crystal; system; functional; remark; reverse reaction barrier [eV]
silicon (100)-(2×1) with a single fluorine on each dimer atom; etch step Br(g) → Br (on its neighbour Si), with the surface's Si-Si parted (the first reaction of Br• near the Si-Si dimer bond of (*Si)2(*SiF)SiF), 1.18 nm² cell; r2SCAN+rVV10; "this method missed its lab check on barriers; a barrierless path may exist; a lower path may exist; another bond may react more easily; its electronic state is in doubt; other bonds change too; semilocal DFT tends to lower or remove radicals' barriers; the etchant has already bound at the start; the path was followed in a higher electronic state; the saddle covers only part of the step; the saddle may be that of another motion"; 0.28